AuCu$_5$Sn$_6$ [No. 164] | DFT-PBEsol | heat of formation -0.10 eV per atom
HfN$_3$RuZr [No. 11] | revPBE | heat of formation -1.09 eV per atom
ordered In$_{0.5}$Ga$_{0.5}$TlSe$_2$ [No. 10] | PET-OMat-S (machine-learned potential) | heat of formation -0.46 eV per atom
ordered In$_{0.8}$Al$_{0.2}$As [No. 8] | vdW-DF-cx (remark: doubtful: it includes the strain energy of another functional's geometry) | heat of formation -0.25 eV per atom
zinc-blende SSn | DFT-r2SCAN (remark: doubtful: it includes the strain energy of another functional's geometry) | heat of formation -0.11 eV per atom [measured: SSn (Pnma): formation enthalpy = -100 kJ/mol (298 K)]
CIn$_2$O [No. 156] | DFT (LDA) (remark: doubtful: it includes the strain energy of another functional's geometry) | heat of formation -0.10 eV per atom
Ge$_3$Nb$_3$Ti$_2$ [No. 193] | PET-OMat-S (machine-learned potential) | heat of formation -0.59 eV per atom
mazorite (Ba$_3$O$_8$P$_2$) | DFT-PBE (remark: doubtful: it includes the strain energy of another functional's geometry) | heat of formation -2.84 eV per atom [measured: formation enthalpy = -998 kcal/mol (298 K)]
BiCsO$_2$ [No. 99] | DFT (LDA) | heat of formation -1.42 eV per atom
Se$_6$SnTiZr [No. 8] | DFT (LDA) (remark: doubtful: it includes the strain energy of another functional's geometry) | heat of formation -0.94 eV per atom
IIn [No. 225] | DFT-PBEsol | heat of formation -0.54 eV per atom [measured: IIn (orthorhombic, Cmcm): formation enthalpy = -115.9 kJ/mol (298 K)]
As$_2$In$_6$P$_3$Sb [No. 1] | DFT-PBEsol (remark: doubtful: it relaxed to a cell whose proportions differ from the given one's by over 8%) | heat of formation -0.16 eV per atom